According to PBE+D3(BJ), SnCuO2 [P4mm] (remark: doubtful: it relaxed to a cell whose proportions differ from the given one's by over 8%; without LO-TO splitting) has a highest Γ-point phonon frequency of 529 cm^-1.

According to DFT (PBE), W3SO12 [Pmmm] has a density of electronic states g(E) within roughly 0.4 eV on either side of the Fermi level of 0.209 states/eV per atom.

According to DFT (PBE), Ca3FeBSi2 [C2/m] has an E_f of -0.20 eV per atom.

According to DFT (PBEsol), CdZnMn4O8 [F222] has a harmonic mean of the directional hole effective masses of 2.216 m_0 and a maximum site-projected spin moment of 3.049 μ_B.

According to DFT (r2SCAN), chalcopyrite AgGaSe2 has a crystallographic density Dx of 5.599 g/cm³, a mean nearest-neighbour (NN) spacing of 2.480 Å, an a-axis length of 6.011 Å, a c of 11.02 Å and an average distance from the Se site to its 4 nearest neighbors of 2.537 Å. When AgGaSe2 (I-42d) is measured, the density is 5.84 g/cm³ (chalcopyrite, X-ray) and a = 5.96 Å.

At the RPBE level, TiNbSiGe [Pmm2] (remark: doubtful: it includes the strain energy of another functional's geometry) shows an E_f of -0.37 eV per atom.

At the PET-OMat-S (machine-learned potential) level, L12-ordered Au3Cu (under biaxial strain of +1.5% in the (001) plane) (remark: without LO-TO splitting) shows a highest Γ-point phonon frequency of 153 cm^-1.

According to DFT (r2SCAN), NaMnVF6 [P4_2nm] has a maximum site-projected spin moment of 4.630 μ_B.

According to PET-MAD-S 1.6 (machine-learned potential), Sr2AlTaO6 [P4/mmm] has a volume per atom of 12.0 Å^3/atom.

According to DFT (PBE), chalcopyrite CuInSe2 [I-42d] (under biaxial strain of +2% in the (001) plane) has an a-axis length of 5.987 Å, a c of 11.51 Å, a crystallographic density Dx of 5.416 g/cm³, a mean nearest-neighbour (NN) spacing of 2.513 Å, a shortest Se–X distance (X in the first shell) of 2.463 Å and a distance from selenium to the furthest atom in its first coordination sphere of 2.663 Å. Measurements on unstrained CuInSe2 (chalcopyrite, I-42d) find a = 5.78, c = 11.6 Å and a density of 5.77 g/cm³.

At the PBE0@PBE level, ZnSiN2 [P3m1] (+1.2% biaxial strain in the (0001) plane) shows a calculated minimum vertical band gap of 2.822 eV.

According to PET-MAD-S 1.6 (machine-learned potential), InAl5Sb6 [Pmm2] has a Debye temperature from elastic wave velocities of 251.8 K.

According to SevenNet-0 (machine-learned potential), GdScTe2 [R-3m] has a volume per atom of 27.9 Å^3/atom.

At the PET-OMAD-S+D3(BJ) (machine-learned potential) level, WMoS2Se2 [Cm] shows a volume per atom of 17.5 Å^3/atom.

According to TPSS, PbFe2TiO6 [R3] has a magnetic moment per atom of 0.00 μB per atom.

According to GFN1-xTB (tight binding), CuAu-ordered InGaP2 [P-4m2] has a volume per atom of 24.1 Å^3/atom.